compound  space group  method  remark  mixing energy relative to Zr3Cu4Pb2 and Zr3Au4Pb2 in the P-62m structure [meV per atom]
Zr3CuAu3Pb2  No. 189  DFT-PBEsol  doubtful: the cell and its end members may not have kept one structure  7.657
Zr3Cu2Au2Pb2  No. 38  DFT-PBE  doubtful: it includes the strain energy of another functional's geometry  -2.072